{"formula": "ordered Ga0.75Al0.25N", "sg": "Pm", "xc": "r2SCAN, quasi-harmonic to first order", "direction-averaged linear expansion coefficient αL(300 K) computed with the r2SCAN functional [ppm/K]": 3.6, "average linear thermal expansion coefficient from 300 to 1000 K calculated with r2SCAN [ppm/K]": 5.3, "average Grüneisen parameter at 300 K (r2SCAN)": 0.85, "thermal pressure coefficient αK_T at 300 K calculated with r²SCAN [MPa/K]": 2.14}
{"formula": "B-phase VO2", "xc": "r2SCAN, quasi-harmonic to first order", "direction-averaged linear expansion coefficient αL(300 K) computed with the r2SCAN functional [ppm/K]": 4.6, "average linear thermal expansion coefficient from 300 to 1000 K calculated with r2SCAN [ppm/K]": 5.3, "average Grüneisen parameter at 300 K (r2SCAN)": 0.81, "thermal pressure coefficient αK_T at 300 K calculated with r²SCAN [MPa/K]": 2.28, "lab value": "VO2 (monoclinic, low-temperature, P21/c): linear thermal expansion coefficient = 6.4 10⁻⁶/K (290 to 335 K, average over directions)"}
{"formula": "MgRh2P", "sg": "Cmcm", "xc": "r2SCAN, quasi-harmonic to first order", "direction-averaged linear expansion coefficient αL(300 K) computed with the r2SCAN functional [ppm/K]": 13.2, "average linear thermal expansion coefficient from 300 to 1000 K calculated with r2SCAN [ppm/K]": 14.2, "average Grüneisen parameter at 300 K (r2SCAN)": 1.96, "thermal pressure coefficient αK_T at 300 K calculated with r²SCAN [MPa/K]": 5.20}
{"formula": "PrTl2", "sg": "Cmmm", "xc": "r2SCAN, quasi-harmonic to first order", "direction-averaged linear expansion coefficient αL(300 K) computed with the r2SCAN functional [ppm/K]": 19.0, "average Grüneisen parameter at 300 K (r2SCAN)": 1.99, "thermal pressure coefficient αK_T at 300 K calculated with r²SCAN [MPa/K]": 2.86}
{"formula": "AlSiP3", "sg": "Pnma", "xc": "r2SCAN, quasi-harmonic to first order", "direction-averaged linear expansion coefficient αL(300 K) computed with the r2SCAN functional [ppm/K]": 6.9, "average linear thermal expansion coefficient from 300 to 1000 K calculated with r2SCAN [ppm/K]": 7.9, "average Grüneisen parameter at 300 K (r2SCAN)": 0.97, "thermal pressure coefficient αK_T at 300 K calculated with r²SCAN [MPa/K]": 1.84, "axial thermal expansivity along a at T = 300 K from r²SCAN [ppm/K]": 3.4, "linear thermal expansion coefficient along the b axis at 300 K (r2SCAN) [ppm/K]": 8.4}
{"formula": "LaCoNiAs2", "sg": "I-4m2", "xc": "r2SCAN, quasi-harmonic to first order", "direction-averaged linear expansion coefficient αL(300 K) computed with the r2SCAN functional [ppm/K]": 11.4, "average linear thermal expansion coefficient from 300 to 1000 K calculated with r2SCAN [ppm/K]": 12.0, "average Grüneisen parameter at 300 K (r2SCAN)": 1.45, "thermal pressure coefficient αK_T at 300 K calculated with r²SCAN [MPa/K]": 3.25}